Computed values

## LaPd3Ge [Imma]
PET-MAD-S 1.6 (machine-learned potential) results
energy of formation: -0.8 eV/atom

## Cu2HfSe3 [P21/m], ultrathin sheet, 2 layers
DFT (LDA) results
ionization energy: 5.0 eV

## Sr5Zn6 [C2/m], gallium atom occupying a zinc lattice site (site 3 of 3), 1 in 18
N12 results
density of states within about 0.4 eV of the Fermi level: 0.818 states/eV per atom

## Ni5GeAs2 [Immm]
DFT (r2SCAN) results
lattice constant a: 3.601 Å
lattice constant b: 4.994 Å
lattice constant c: 11.22 Å
density: 8.488 g/cm³
mean distance to the nearest neighbour: 2.351 Å
shortest distance between two atoms: 2.327 Å

## Zn2Si [Fm-3m]
rSCAN results
density of states within about 0.4 eV of the Fermi level: 0.224 states/eV per atom

## Co2Al5 [P63/mmc], Zn substituting for Co (6-fold site), 1 in 8
r²SCAN-L results
density of states within about 0.4 eV of the Fermi level: 0.324 states/eV per atom

## PbSnS2 (010) surface [C2/m], 8.2 Å film
DFT (r2SCAN) results
remark: doubtful: the cells may differ in a second way, such as a distortion that only some of them made, so their differences needn't come from the stated change
theoretical band gap: 1.3 eV
measured: bulk PbSnS2 (Pnma): optical gap 1.05 eV

## MnAlSi (010) surface [Pnma], 9.1 Å film
DFT (PBEsol) results
theoretical band gap: 0.0 eV

## Ba2Ca2P2O [I4/mmm]
WC results
remark: doubtful: it includes the strain energy of another functional's geometry
energy of formation: -1.7 eV/atom

## ScTi2Sb [Cmcm], (010) surface, 9.8 Å film
DFT (r2SCAN) results
mean distance to the nearest neighbour: 2.864 Å
distance between the film's outermost nuclei: 7.025 Å
shortest distance between two atoms: 2.846 Å

## Ru5Pt4 [I4/mmm]
DFT (PBEsol) results
density of states within about 0.2 eV of the Fermi level: 0.875 states/eV per atom
shear modulus (Hill average): 180.0 GPa
Young's modulus (Hill average): 453.9 GPa
elastic constant C11: 562.3 GPa
elastic constant C12: 169.3 GPa
elastic constant C13: 218.9 GPa

## NiCu2Zn3 (110) surface [P4/mmm], 5.6 Å film
DFT (PBEsol) results
work function: 4.5 eV